Calculated properties

formula  system  functional  V–F bond length [angstrom]  r(V-oxo) [angstrom]  V–O(hydroxide) bond distance [angstrom]  shortest vanadium–water bond length [angstrom]  maximum V–O(water) bond length [angstrom]
aqueous [VOF2(OH)(H2O)2]  distorted octahedral, singlet  B3LYP-D4/C-PCM with no outer waters  1.813  1.571  1.781  2.164  2.393